Simulation summary

Calculations on InNbF8 (Amm2) with PET-MAD-S 1.6+D3(BJ) (machine-learned potential) yield a bulk modulus K of 46 GPa. With DFT-HSE06, we obtain for perovskite ScVO3 (ε_[010] = -0.5%, uniaxial) a computed band-gap energy of 2.4 eV. With PET-OMAD-S (machine-learned potential), we obtain for Ge2 N2 S1 Sc8 Se3 (No. 12) (remark: without LO-TO splitting) a maximum zone-center phonon frequency (no LO-TO splitting) of 376 cm-1. With MS-B86bl, we obtain for Ba3WN3 (Cmcm) a density of states N(E) averaged over approximately EF ± 0.4 eV of 0.370 states/eV per atom. Calculations on As1 Ga4 N1 P2 (No. 156) (P3m1 configuration, 20% heteroatomic pairs) with DFT-r2SCAN yield a computed band-gap energy of 0.0 eV. Calculations on Ba2CuBr6 (I4/mmm) with PBEsol+DMFT yield a long-time d-shell moment in the paramagnet (maximum over sites) of 0.039 μB, a largest instantaneous d-shell magnetic moment of 0.362 μB and a quasiparticle mass enhancement of 1.009. Calculations on Ag4 Au5 Zn1 (No. 10) (ε_[100] = +1%, uniaxial) with DFT-r2SCAN yield a distance from Ag to its farthest first-shell neighbor of 3.155 Å. Calculations on Co4 Ga1 Sc5 (No. 123) with DFT-r2SCAN yield a cell length a of 3.176 Å, a length of lattice vector c of 16.16 Å, a mass per unit volume of 5.402 g/cc and a nearest-neighbor distance averaged over all atoms of 2.728 Å. Calculations on O7 Sr1 Ti3 (No. 11) (ε_[100] = -1%, uniaxial) with r2SCANh yield a computed direct band gap of 4.059 eV. Calculations on Ge6 S3 Se2 Te1 (No. 8) with DFT-HSE06 yield a computed direct band gap of 0.393 eV. Calculations on Al1 Ba2 Br1 O3 (No. 129) with DFT-PBEsol yield an εs of 13. Calculations on Be1 Mg2 Se1 Te2 (No. 8) with DFT-r2SCAN yield an εs of 9. With DFT-r2SCAN, we obtain for K1 Pr1 S2 (No. 166) (-1.6% biaxial strain parallel to (0001)) (remark: doubtful: the cells may be in different spin or electronic states, so their differences needn't come from the stated change) a density of states N(E) averaged over approximately EF ± 0.2 eV of 3.213 states/eV per atom and an average Fermi velocity of 0.223 10⁵ m/s. With DFT-PBEsol, we obtain for C1 Hf4 N2 (No. 1) (P1 configuration, 75% heteroatomic pairs) a density of states N(E) averaged over approximately EF ± 0.4 eV of 0.284 states/eV per atom and a relative energy E_rel (reference: C2/m ordering) of -19.43 meV/atom. Calculations on Nb1 Ta1 W6 (No. 123) (ε_biax = +3% in the (001) plane, all other strains zero) with DFT-r2SCAN yield an energy relative to the unstrained structure of 57.24 meV/atom and an average in-plane stress (tensile positive) of 17.75 GPa. With r2SCAN-L, we obtain for Hf4 Mn1 Rh3 (No. 123) (uniaxial ε_[110] = +2.4%, ε⊥ = 0) a density of states N(E) averaged over approximately EF ± 0.2 eV of 0.590 states/eV per atom. Calculations on Ag1 Cl6 La1 Rb2 (No. 225) (-1.5% biaxial strain parallel to (110)) with DFT-PBEsol yield a computed direct band gap of 3.555 eV. Calculations on Cd2 Mg1 O4 Zn1 (No. 25) with RPA@r2SCAN yield a formation energy per atom of -1.7 eV atom⁻¹. Calculations on VRh (P4/mmm) with DFT (LDA) yield a density of states N(E) averaged over approximately EF ± 0.2 eV of 1.062 states/eV per atom and an average Fermi velocity of 4.555 10⁵ m/s. With r2SCAN+D3(BJ), we obtain for C3H20Cl2N2O5Pt (No. 2) (at 0.5 GPa) (remark: without LO-TO splitting) a maximum zone-center phonon frequency (no LO-TO splitting) of 3778 cm-1. Calculations on Hf1 O8 Ta2 V1 (No. 21) (at 9 GPa) with DFT-HSE06 yield a maximum atom-resolved spin moment of 2.465 μB. With rVV10, we obtain for C7H7ClO4 (No. 2) a formation energy per atom of -0.6 eV atom⁻¹. With GFN1-xTB (tight binding), we obtain for TiMoS3Se (R3m) (remark: doubtful: it relaxed to a cell whose proportions differ from the given one's by over 8%) a lowest zone-center optical phonon frequency (negative if imaginary) of 13.18 cm-1. With DFT-PBEsol, we obtain for Fe1 In5 Ru4 (No. 123) (at 2.5 GPa) a density of states N(E) averaged over approximately EF ± 0.2 eV of 1.107 states/eV per atom, a spin polarisation in the vicinity of the Fermi level of -27.28 % and a maximum atom-resolved spin moment of 2.111 μB.